First-principles data

The (110) surface of BeZnGa2As2Te2 (space group P2221) was studied in r²SCAN, where its surface energy equals 0.48 J/m2.